DFT results

When Na single atom on defective free-standing 1H-WS2 monolayer with a seven-atom vacancy (1 W + its 6 S neighbours) (at its most stable site) is calculated with r²SCAN+rVV10, the minimum Na–S distance is 3.32 Å. We ran r²SCAN+rVV10 on Na single atom on defective free-standing 1H-MoS2 monolayer with a seven-atom vacancy (1 Mo + its 6 S neighbours) (at its adsorption site) and found that its minimum Na–S distance is 3.29 Å.